First-principles data

CaYPt₂Ga [No. 44]
functional: GGA-PBEsol
atomic volume: 20.3 Å³ per atom

MgZrHg [No. 129]
functional: PET-MAD-S 1.6 (machine-learned potential)
remark: doubtful: it relaxed to a cell whose proportions differ from the given one's by over 8%
bulk elastic modulus: 68 GPa

LaLi₅ [No. 216]
functional: GGA-PBEsol
bulk elastic modulus: 18 GPa

C₁₄H₁₂O₈S₄ [No. 2]
functional: r²SCAN+D3(BJ)
computed minimum direct band gap: 0.924 eV